Compound & Space group & Theory & Magnetisation [T] \\
\hline
Ba2CaCuSb2F14 & C2/c & r²SCAN+U & 0.038 \\
SrPdCr2O8 & P-3 & r²SCAN & 0.13 \\
Na2CaMoF8 & Pmmm & r²SCAN+U & 0.16 \\
C14H9CuNO5 & P21 & r²SCAN+rVV10 & 0.041 \\